Calculated properties

amorphous oxide with a metal composition of In:Ga:Zn = 1:3:6, O atom (bonded to 1 In and 2 Ga at 1.82 to 2.12 Å), quenched structure 6, no defects
functional: r²SCAN
remark: such values missed their lab check; a learned potential made the glass
¹⁷O NMR quadrupolar coupling parameter C_Q: 4.89 MHz
η_Q: 0.46

polar Pca2₁ phase of HfO2 with 6.25 cat.% Sc and compensating vacancies on 1.56% of O sites, film orientation (111), biaxial strain -3%, one Hf30Sc2O63 SQS, switching path: uniform, via Pbcm, oxygen through the cation planes
functional: r²SCAN
remark: the same calculation in r2SCAN+rVV10 missed its lab check; real films switch at far lower fields
intrinsic switching field from the maximum slope of the energy path, forward: 18.8 MV/cm
homogeneous-switching coercive field from the path's steepest slope, backward: 19.8 MV/cm

reaction Rh(C2H4)2(Cp)* → Rh(C2H4)2* + (Cp)* on Rh(111) precovered with 1.3 (Cp) per nm², 1.57 nm² surface supercell
functional: RPBE//rev-vdW-DF2
remark: the path may rise further; only an estimate, as no saddle converged; the reactant is unbound in this method, so this means little
reaction barrier measured from the adsorbed reactant: 0.50 eV

Pca2_1 HfO2 (111) slab in vacuum (6 cation layers), polar axis c, with 1 × (OH⁻ added on the positive face and H⁺ added on the negative face), doped with 1 Ti for Hf per 45 Å² cell, dopants in the outermost cation layer at the polarization's negative face
functional: r2SCAN on r2SCAN+rVV10 geometries
remark: not checked against measurements; sensitive to the arrangement of H
change in the vacuum level difference across the slab relative to the undoped slab (positively polarised face minus negatively polarised face): -0.11 eV

amorphous Ga-Zn mixed oxide with a molar Ga-to-Zn ratio of 2:1, O atom (bonded to 2 Ga and 1 Zn; 3.79 Å from the defect) at an O vacancy (charge 0; the missing O was bonded to 2 Ga and 1 Zn; nearest metals Ga at 1.4 Å, Zn at 1.7 Å, Ga at 1.8 Å, Zn at 3.3 Å and Ga at 3.5 Å)
functional: HSE06 on r2SCAN geometries
remark: such values missed their lab check; a learned potential made the glass
¹⁷O NMR quadrupolar coupling parameter C_Q: 5.55 MHz

stibnite antimony sulfide [Pnma], nitrogen at the sulfur position, Wyckoff position 4c, coordinated by 3 Sb at an average distance of 2.75 Å
functional: r2SCAN+rVV10 with HSE06 band edges
remark: a charge may not be stable; an unsure finite-size correction; this method missed its lab check
transition level (+5/+4) above E_v: 0.18 eV
transition level (+5/+4) below E_c: 1.65 eV

quartz (silica) [P3221], pair made of sulfur at the oxygen position and interstitial copper, charge 0, spin 1/2, about C1 symmetry, nucleus: O with 2 Si at 1.64 Å and 1 Cu at 2.15 Å, 2.15 Å from the atom with the most spin
functional: r2SCAN on HSE06 geometries
remark: this charge is never the stable one; in a test radical the isotropic part was over 25% off the all-electron value
isotropic ¹⁷O HFCC: -15.3 MHz
electron–nuclear dipolar coupling constant T for ¹⁷O (A∥ = A_iso + 2T): -1.75 MHz

O diffusion along the (11-24)[1-100] symmetric tilt grain boundary in hcp Ru
functional: r²SCAN
remark: this method missed its lab check
E_m(O_i) along [1-100]: 1.33 eV
E_m(O_i) along [22-4-3]: 1.30 eV

4H-silicon carbide [P63mc], niobium at the silicon position, 4H polytype, quasi-cubic Si site, q = 0, spin moment 1 μ_B
functional: HSE06
remark: rough, as its electronic state depends on the k-points; the force constants are rough
Nb self-force constant along the softest principal axis: 16.5 eV/Å²
intermediate principal on-site spring constant k_mid of niobium: 19.0 eV/Å²
Nb self-force constant along the stiffest principal axis: 34.0 eV/Å²

gas-phase allyl/hydride exchange Ni(C3H5)Cp + SiH(CH3)3 → Ni(H)Cp + Si(CH2CHCH2)(CH3)3
functional: transition-state theory with Eckart tunneling on r2SCAN-D4//ωB97X-D3(BJ)
remark: not checked against measurements; part of the path wasn't followed, so the barrier may be higher; needs a change of spin, so may be far slower
log10 of the high-pressure-limit rate constant (cm³ molecule⁻¹ s⁻¹) for the singlet pathway at 100 °C: -31.8
log10 of the high-pressure-limit rate constant (cm³ molecule⁻¹ s⁻¹) for the singlet pathway at 200 °C: -28.3
log10 of the high-pressure-limit rate constant (cm³ molecule⁻¹ s⁻¹) for the singlet pathway at 300 °C: -26.0
log10 of the high-pressure-limit rate constant (cm³ molecule⁻¹ s⁻¹) for the singlet pathway at 400 °C: -24.3

initially bare amorphous InGaZnO4, after replacing 7.7 O per nm² by 2 Cl each, removal of one surface atom as ZnCl2(g), 1.16 nm² cell
functional: HSE06//r2SCAN+rVV10
remark: not checked against measurements; a rebuilt layer, which a real surface needn't reach; an upper bound; one patch of a glass that a learned potential made
E_rem, lowest value among the sites found, any ligands sourced from the surface: 1.36 eV

Ti2AlC [P63/mmc], vacancy-mediated nickel diffusion, substitutional on the Al site, paired with V_Al
functional: r²SCAN
local magnetic moment on Ni in the transition state: 0 μB
V_rel (saddle point): -1.5 Å^3
d_min(Ni-Al) at the TS: 2.48 Å
d_min(Ni-Ti) at the TS: 2.72 Å

(111)-oriented Si with an otherwise H-saturated surface, reaction Br* + H* → HBr(g) (recombinative desorption) at two neighbouring top atoms (Si-Br and Si-H), 1.15 nm² surface cell
functional: rev-vdW-DF2//r2SCAN+rVV10
remark: r2SCAN+rVV10 missed its lab check on barriers; the products lie above the transition state; the saddle covers only part of the step
E_a: 2.82 eV
overall energy barrier including desorption (largest rise from any state to a subsequent one): 3.28 eV

bare α-Al2O3(0001), band of the C-H stretch of CH3 bonded to N (the higher in wavenumber of 2 such; 2 modes per cell) at the reacting site after the step SiMe2(NMe2)2 → SiMe2(NMe2)* + NMe2*, 1.4 nm² cell
functional: PBEsol
remark: other bonds also changed, which the equation doesn't show; the product may have lower forms
average bond length for the stretching mode: 1.105 Å

bare tetragonal SrTiO3(001), SrO-ended, ordered monolayer of the thiol C12H26S (R-SH → RS* + H*, R = dodecyl, H* on a surface anion)
functional: r2SCAN+rVV10 on rev-vdW-DF2 geometries
remark: this kind of calculation missed its lab check; at one density or more, protons moved, so the layer isn't quite the equation's product
grafting density σ with the lower energy per molecule (tested at 3.3 and 4.95): 3.30 molecules/nm²

bixbyite indium(III) oxide [Ia-3], pair made of nitrogen at the oxygen position and zinc at the indium position, charge +1, spin 1/2, on the In site with 6 O at a mean 2.19 Å, about C1 symmetry, nucleus: N with 1 O at 1.37 Å and 2 In at 2.27 to 2.29 Å, part of the defect and with the most spin
functional: HSE06
site-projected net spin of p character (PAW sphere): 0.450 electrons

alpha-quartz germania [P3121], titanium at the germanium position, charge +1, spin 1/2, about C1 symmetry, nucleus: Ti with 4 O at 1.76 to 1.99 Å, part of the defect, 1.99 Å from the atom with the most spin
functional: PBEsol on HSE06 geometries
remark: transition-metal guests' couplings missed their lab check; a lower, rearranged state exists; much of the isotropic part may be the PAW potential's error; the orbital term is left out, and may be large
A_iso(⁴⁷Ti): 4.50 MHz

tungsten [Im-3m], (901)-oriented surface, unreconstructed (100) vicinal
functional: r2SCAN+rVV10 on rescaled PBEsol geometries
remark: not checked against measurements
work function: 4.17 eV
experiment: W (Im-3m): work function = 4.5 eV (approximate)

hydroxylated monoclinic HfO2(-111), with 2.3 terminal OH, 2.3 bridging OH and 2.3 H2O per nm², recoil ejection of Hf from the surface, kick along the outward normal to the Hf atom, which has 6 Hf-O bonds to the surface and lies 2.31 Å below the highest atom, 1.31 nm² cell at 0 K, one trajectory after a recoil of 20.85 eV
functional: r2SCAN molecular dynamics
remark: may be off, as the trajectory didn't conserve energy well
polar ejection angle θ of HfO(OH)2 at the moment of escape: 41 deg
lateral kinetic energy of HfO(OH)2 as it clears the surface: 0.72 eV
E_kin (rot. + vib.) of the outgoing HfO(OH)2 as it escapes the surface: 2.22 eV
E_k(slab) when the HfO(OH)2 gets clear of the surface: 3.67 eV
max. displacement in the slab as the HfO(OH)2 group gets clear: 2.70 Å

Mg/Hf co-substituted AlN in the layered hexagonal phase, kept flat, with cation-site fractions of 8.33% and 8.33%, respectively, wz (0001) in-plane lattice, ε_∥ = -2%, 1 SQS, Al40Mg4Hf4N48
functional: r2SCAN+rVV10
remark: not checked against measurements
energy relative to the wz film: 476.5 meV per formula unit

zinc-blende InP [F-43m], Ag on In's site, net spin 2 μB at charge 0 and 1 μB at charge -1
functional: r²SCAN
remark: such values missed their lab check
full width at half maximum of the emission band at 0 K for electron capture at charge 0: 0.10 eV
luminescence band width at 0 K for capture of a hole by the defect with charge -1: 0.09 eV

amorphous In-Ga-Zn oxide (In:Ga:Zn = 1:2:1), In atom (bonded to 4 O; to 6 O without the defect; 3.22 Å from the defect) at interstitial H (charge -1; as H on metal; nearest metals Zn at 1.6 Å, Ga at 1.8 Å, Ga at 2.6 Å, Ga at 3.2 Å and In at 3.2 Å)
functional: HSE06 on r2SCAN geometries
remark: such values missed their lab check, which had only other elements; a learned potential made the glass; usually not the lowest form at this charge; includes a lasting rearrangement of the glass
¹¹⁵In NMR quadrupolar coupling parameter C_Q: 207 MHz

amorphous In-Ga mixed oxide with a molar In-to-Ga ratio of 1:5, O atom (bonded to 2 Ga; to 3 Ga without the defect; 1.44 Å from the defect) at interstitial H (charge +1; as a hydroxyl; nearest metals Ga at 2.3 Å, Ga at 2.6 Å, Ga at 2.8 Å, Ga at 2.8 Å and Ga at 2.8 Å)
functional: r²SCAN
remark: not checked against measurements; a learned potential made the glass; without the cell's charged background, about 0.2 eV higher per unit of positive charge; with the core hole its sign may differ
O 1s XPS binding energy shift (initial-state approximation) referenced to the mean of all O sites in the defect-free film: 0.23 eV
ΔE_B(O 1s, initial state) with respect to the same site in the defect-free cell: 0.15 eV

Ca-Zr co-doped wurtzite AlN with 8.33% Ca and 8.33% Zr on the cation sites, (0001)-oriented film at -1% epitaxial strain, biaxial, one Al40Ca4Zr4N48 special quasirandom structure, uniform switching through the hexagonal layered (h-BN-type) phase
functional: r²SCAN
remark: not checked against measurements
switching barrier E_b: 436.2 meV per formula unit
total energy change on polarization reversal with the dopant configuration frozen: 16.7 meV per formula unit
spontaneous polarisation along c, taken as half the switched charge: 127.4 μC/cm²

MFM capacitor at V = 0 (film: Pca21 ZrO2 (111), both electrodes: Ru (0001)), 6 cation planes thick, hcp Ru strained to fit the film, abrupt single-domain model, polarization counted from cubic fluorite, with 1/2 O removed for each outermost cation at its top interface, polarized away from the top interface
functional: RPBE on r2SCAN+rVV10 geometries
remark: not checked against measurements
electron barrier shift ΔΦ_e at the upper interface (nonstoichiometric minus stoichiometric): -0.19 eV

aqueous-phase hydrolysis of the Si-O linkage by water in the Si(OSiH3)F2-OSiH3 cluster representing SiO2, neat H₂O, associative path, 2 added explicit H₂O
functional: ωB97M-V/SMD//B3LYP-D4
remark: this method missed its lab check
electronic energy of adduct INT3 minus the sum of the electronic energies of the isolated reactants: -22.0 kJ mol⁻¹
E_el(TS4, Si–O cleavage) − E_el(separated reactants): -16.8 kJ mol⁻¹
electronic energy ΔE of the product complex referenced to the free reactants: -27.8 kJ mol⁻¹

amorphous In-Ga mixed oxide with a molar In-to-Ga ratio of 2:1, O atom (bonded to 2 In and 1 Ga; 3.40 Å from the defect) at interstitial H (charge +1; as a hydroxyl; nearest metals In at 2.4 Å, In at 2.4 Å, In at 2.7 Å, Ga at 2.7 Å and Ga at 2.9 Å)
functional: HSE06 on r2SCAN geometries
remark: such values missed their lab check; a learned potential made the glass
¹⁷O NMR quadrupolar coupling parameter C_Q: 5.34 MHz

TaB2 [P6/mmm], Cr migration by the vacancy mechanism, on Ta's site, paired with a vacancy of Ta
functional: optB86b-vdW on r2SCAN geometries
local magnetic moment on Cr in the transition state: 0.49 μB

antipolar orthorhombic (Pbca) HfO2 with Al on 12.5% of the cation sites, Si on 6.25% of the cation sites and compensating vacancies on 3.12% of the O sites, stress-free, one quasi-random Hf26Al4Si2O62 cell
functional: r²SCAN
remark: not checked against measurements
relative energy (polar Pca2_1 phase = 0): -11.3 meV per formula unit

Ti2AlN [P63/mmc], vacancy-mediated manganese diffusion, substitutional on the Al site, paired with V_Al
functional: PBEsol on r2SCAN geometries
local magnetic moment on Mn in the transition state: 3.05 μB

Rh2Si [Pnma], isostructural with Co2Si, axes chosen so that b < a < c, pulled parallel to [001], only the axial stress nonzero
functional: r²SCAN
E_strain at tensile strain ε = 1%: 0.6 meV per atom
E_strain at tensile strain ε = 2.5%: 3.9 meV per atom
E_strain at tensile strain ε = 5%: 14.7 meV per atom
E_strain at tensile strain ε = 7.5%: 31.1 meV per atom
E_strain at tensile strain ε = 10%: 50.8 meV per atom
E_strain at tensile strain ε = 12.5%: 71.4 meV per atom

chlorine incorporated in place of oxygen in an amorphous In-Ga-O network (In-to-Ga ratio of 1 to 1), on a host O site, original nearest neighbours Ga (1.84 Å), Ga (1.84 Å) and In (2.18 Å)
functional: HISS
remark: a learned potential made the glass; not checked against measurements; one site in one model
Fermi level, counted upwards from the conduction band minimum, at which the ion takes two electrons and parts into a neutral O vacancy and a distant ion (charge +1): 0.63 eV